Calculations on Ca4Ag3Bi8 [No. 115] with GGA-PBEsol yield a density of states within about 0.4 eV of the Fermi energy of 0.570 states/eV per atom.
With GGA-PBEsol, we obtain for a neutral nitrogen-on-chlorine antisite in BaN3Cl [No. 11] (30-atom cell, from the pure elements) an energy of formation of 6.79 eV.
Calculations on a neutral silicon interstitial in Ti3SiO8 [No. 6] (24-atom cell) with GW (G0W0 from PBEsol) yield a calculated largest gap near E_F of 2.185 eV and a calculated HOMO-LUMO energy gap ΔE_HL of 1.845 eV.
Calculations on Ba2Pt3Zn6(10-10) surface [No. 189] (6.8 Å film) with HISS yield a calculated electronic band gap of 0.00 eV.
Calculations on BaMnP2Se8 [P-3] with r2SCAN+rVV10 (remark: doubtful: the gap is so narrow that the bands may be crossed or inverted) yield a calculated electronic band gap of 0.08 eV.
Calculations on a zinc substitutional on copper in BaMgCu2Si2 [No. 164] (25% Zn) with DFT-LDA yield a density of states within about 0.4 eV of the Fermi energy of 0.400 states/eV per atom.
With r²SCAN, we obtain for a neutral Cs vacancy in CsBiNb2O7 [Pmc21] (44-atom cell) an average nearest-neighbor outward relaxation at the defect site of 0.129 Å and a largest displacement of a host atom of 0.196 Å.
Calculations on Tl2CrF6(11-20) surface [No. 164] (8.7 Å film) with r²SCAN yield a highest spin magnetic moment among all atomic sites of 1.740 Bohr magnetons.
Calculations on CoNi3Si8 [No. 69] with GGA-PBEsol yield a density of states within about 0.4 eV of the Fermi energy of 0.190 states/eV per atom.
With GGA-PBEsol, we obtain for a ruthenium substitutional on iron (next to 4 Fe and 8 Ni) in Fe3Ni5 [No. 65] (1 in 12) a substitution energy of 0.57 eV.
Calculations on RhTe6I3 [No. 167] with HSE yield a calculated largest gap near E_F of 1.523 eV and a calculated HOMO-LUMO energy gap ΔE_HL of 1.523 eV.
With GGA-PBEsol, we obtain for a silicon substitutional on gallium in SrPtGa [No. 187] (1 in 8) (remark: doubtful) a substitution energy of -0.31 eV.